First-principles data

formula, space group, system, method, remark, result, measured
trigonal ScAl2N3, "P3m1, trigonal", +3% uniaxial strain parallel to [0001], GLLB-SC, doubtful, hole mass (harmonic mean over directions) 1.017 m_e, -
rhombohedral AlBN2, "R3m, rhombohedral", +3% biaxial (0001) strain at constant perpendicular cell length, LDA, -, "hole mass (harmonic mean over directions) 0.779 m_e; energy relative to the unstrained cell 26.90 meV/atom; mean in-plane stress, positive in tension 17.07 GPa", -
rhombohedral IrF3, "R-3c, rhombohedral", -, GLLB-SC, -, hole mass (harmonic mean over directions) 2.961 m_e, -
trigonal YAlN2, "P3m1, trigonal", ε_biax = -3% in the (0001) plane, PBEsol+SOC, -, hole mass (harmonic mean over directions) 1.037 m_e, -
rock-salt LiCl, Fm-3m, -, PBE, doubtful, hole mass (harmonic mean over directions) 1.179 m_e, -
cubic B4Sb3P, "P-43m, cubic", -, LDA, -, hole mass (harmonic mean over directions) 0.332 m_e; energy of mixing from BP and BSb in the F-43m structure 87.70 meV/atom, -
cubic C, "Fd-3m, cubic", ε_biax = +1% in the (001) plane, revPBE, -, hole mass (harmonic mean over directions) 0.338 m_e, "C (diamond, Fd-3m): hole mass 1.1 m_e (single crystal, effective mass from Hall data, natural p-type, Hall measurements)"
wurtzite AlP, P63mc, -, PBEsol, -, hole mass (harmonic mean over directions) 0.439 m_e; shear modulus (Hill average) 44.05 GPa; Young's modulus (Hill average) 113.1 GPa; elastic constant C11 152.0 GPa; elastic constant C12 61.28 GPa, -